First-principles data

Q: What does SevenNet-l3i5 (machine-learned potential) give for a neutral Li interstitial in Lu6RuO12 (R-3) (38-atom cell, from the pure elements)?
A: The defect formation enthalpy ΔH<sub>f</sub> is -2.5 eV.

Task: estimate the GGA-PBEsol result for the neutral Se self-interstitial in Ca<sub>5</sub>Se<sub>4</sub>Te (I4/m, No. 87) (30-atom cell, chemical potentials of the pure elements).
Answer: defect formation enthalpy ΔH<sub>f</sub> 1.6 eV

Task: estimate the r²SCAN result for a neutral Pd vacancy (site 1 of 3) in Ca4RhPd3 (P4/mmm) (32-atom cell, from the pure elements).
Answer: defect formation enthalpy ΔH<sub>f</sub> 0.9 eV

Task: estimate the PET-OMat-S (machine-learned potential) result for the neutral C interstitial in RhPdIn<sub>2</sub> (P4/mmm, No. 123) (32-atom cell, chemical potentials of the pure elements).
Answer: defect formation enthalpy ΔH<sub>f</sub> 3.2 eV

Q: What does GGA-PBEsol give for the neutral Ar interstitial in KAuHgS<sub>2</sub> (P-1, No. 2) (30-atom cell, chemical potentials of the pure elements)?
A: The defect formation enthalpy ΔH<sub>f</sub> is 1.4 eV.

Task: estimate the SevenNet-l3i5 (machine-learned potential) result for a neutral Al antisite on the N site (site 1 of 3) in GaAlBN<sub>3</sub> (Cc, No. 9) (36-atom cell, chemical potentials of the pure elements).
Answer: defect formation enthalpy ΔH<sub>f</sub> 7.6 eV

Task: estimate the vdW-DF-cx result for the neutral F interstitial in Sr<sub>2</sub>HfTiO<sub>6</sub> (C2/m, No. 12) (30-atom cell, chemical potentials of the pure elements) (remark: doubtful: it includes the strain energy of another functional's geometry).
Answer: defect formation enthalpy ΔH<sub>f</sub> -0.4 eV

Q: What does SCAN+rVV10 give for a neutral vacant Ni site (next to 8 Al and 6 Ni) in Ni<sub>3</sub>CuAl<sub>2</sub> (P4/mmm, No. 123) (24-atom cell, chemical potentials of the pure elements)?
A: The defect formation enthalpy ΔH<sub>f</sub> is 1.7 eV.

Task: estimate the MS-PBEl result for a neutral Mg-on-Rh antisite (14-fold site) in MgRh3B (Amm2) (30-atom cell, from the pure elements) (remark: doubtful: it includes the strain energy of another functional's geometry).
Answer: defect formation enthalpy ΔH<sub>f</sub> 0.8 eV

Task: estimate the HSE06 result for a neutral vacant Ir site in IrPd<sub>7</sub> (Fm-3m, No. 225) (32-atom supercell, Ir-rich conditions) (remark: doubtful: it includes the strain energy of another functional's geometry).
Answer: defect formation enthalpy ΔH<sub>f</sub> 1.1 eV

Task: estimate the LDA result for the neutral W self-interstitial in W<sub>2</sub>SSe<sub>3</sub> (P3m1, No. 156) (48-atom cell, chemical potentials of the pure elements) (remark: doubtful: it includes the strain energy of another functional's geometry).
Answer: defect formation enthalpy ΔH<sub>f</sub> 5.0 eV

Task: estimate the r2SCAN+D3(BJ)-ATM+SOC result for a neutral Ir interstitial in BaCaIr2N2 (P-4m2) (24-atom cell, from the pure elements) (remark: doubtful: it includes the strain energy of another functional's geometry).
Answer: defect formation enthalpy ΔH<sub>f</sub> 3.4 eV